DFT results

Formula, Space group, Method, Result
BaBe₃O₄, "P6̄2c, No. 190", HSE06 hybrid DFT, computed bandgap 5.9 eV
TaPb7S2, P-6m2, r2SCAN+rVV10, ΔH_f -0.4 eV/atom
YSc₄N₅, "I4/mmm, No. 139", r2SCAN meta-GGA, magnetization M 0.0 μ_B/atom
ThPtGe, "P6₃/mmc, No. 194", r2SCAN meta-GGA, mass per unit volume 12.66 g/cm³; cohesive energy 6.36 eV/atom; total DOS at the Fermi energy 0.402 per eV per atom